DFT results

crystal, case, functional, remark, "minimum segregation energy over all sites, relative to a substitutional site in bulk Rh (negative if bound) [eV]"
Sn at the Σ7 symmetric tilt GB with (321) boundary plane and [-111] rotation axis in fcc Rh, one solute atom per 0.81 nm², r²SCAN, this method missed its lab check, -0.28
Cu at the Rh(111)/N-terminated wurtzite AlN(000-1) coincidence interface, "one solute atom per 0.75 nm², matched at 4:3 surface cells, rotated by 30°, AlN strained by -0.1% and -0.1%", r²SCAN, "not checked against measurements; an idealized interface, with no sites tried inside the AlN", -0.51